Calculated properties

crystal; symmetry; case; theory; calculated minimum vertical gap between the valence and conduction bands [eV]
PbCu6O8; Fm-3m; -; DFT-r2SCAN; 0.43
orthorhombic CsSnI3; No. 63; spin-unpolarized; r²SCAN+rVV10; 1.89